Simulation summary

Crystal & Space group & Theory & Result \\
\hline
tetragonal MgBeF$_{4}$ & I4$_{1}$/amd, tetragonal & PBE0 & calculated least direct gap 11.04 eV; density 3.11 g/cm³ \\
rhombohedral EuPdAu$_{4}$ & R3m, rhombohedral & r²SCAN & shear modulus 40 GPa; Young's modulus 107 GPa \\
rhombohedral Y$_{2}$FeOs$_{3}$ & R$\bar{3}$m, rhombohedral & r²SCAN & energy of formation -0.3 eV per atom \\
half-Heusler LiMgSb & - & rev-vdW-DF2 & net moment 0.0 μB per atom \\
orthorhombic RbRu$_{2}$O$_{5}$(OH) & Imm2, orthorhombic & r2SCAN+rVV10 & energy of formation -1.1 eV per atom \\
cubic CuFe$_{4}$Au$_{3}$O$_{12}$ & Im$\bar{3}$, cubic & r²SCAN & volume 11 Å³ per atom \\
AlSeI & Pca21 & HSE06+D3 & energy of formation -0.9 eV per atom \\
monoclinic ordered RbI$_{1.5}$Br$_{1.5}$ & P2$_{1}$/m, monoclinic & r2SCAN+rVV10 & bulk modulus 13 GPa \\